With BEEF-vdW, we obtain for a neutral F vacancy in TlNiGaF6 in P312 (27-atom cell, from the pure elements) (remark: doubtful: it includes the strain energy of another functional's geometry) a defect formation energy of 4.42 eV. Calculations on neutral V_Fe in tetragonal Fe2ZnAl in I4/mmm (36-atom cell, chemical potentials of the pure elements) with SCAN+rVV10 (remark: doubtful: it includes the strain energy of another functional's geometry) yield a defect formation energy of 1.51 eV. With PBEsol, we obtain for neutral V_Ru in tetragonal Ta2W2Ru in I4/mmm (supercell of 25 atoms) a density of states within about 0.4 eV of the Fermi level of 0.567 states/eV per atom. Calculations on the (010) surface of Ta5Mo3 in C2/m (8.0 Å film) with EAM (force field) yield a surface energy of 2.47 J/m2. With HSE06, we obtain for triclinic Cu3Nb2O8 in P-1 (remark: not the ground state) a net moment of 0.23 μB/atom. With MACE-MPA-0 (machine-learned potential), we obtain for a neutral Pd vacancy (site 2 of 5) in ZrPd14In in P4/mmm (32-atom cell, from the pure elements) a defect formation energy of 0.97 eV. With MACE-MPA-0 (machine-learned potential), we obtain for orthorhombic Ca8PdAu5Zn2 in Fmm2 an energy of formation of -0.67 eV/atom. Calculations on C substituting for N (site 1 of 2) in Sc10Ge4N3 in I4/mmm (1 in 6) with PBEsol yield a density of states within about 0.4 eV of the Fermi level of 0.568 states/eV per atom. Calculations on the (110) surface of Cs5HF4 in I4/m (20.1 Å film) with r2SCAN yield an ionization energy of 3.12 eV. Calculations on the (100) surface of Sc3Pd7 in C2/m (21.1 Å film) with HSE06 (remark: doubtful: it includes the strain energy of another functional's geometry) yield a surface energy of 1.47 J/m2. With SevenNet-l3i5 (machine-learned potential), we obtain for neutral V_Se in hexagonal NbW3S6Se2 in P-6m2 (36-atom cell, chemical potentials of the pure elements) (remark: doubtful: it includes the strain energy of another functional's geometry) a defect formation energy of 1.00 eV. With r2SCAN, we obtain for a (11-20) slab of trigonal ordered Ga0.25Al0.75As0.25Sb0.75 in P3m1 (4.3 Å thick) an electron affinity of 3.75 eV.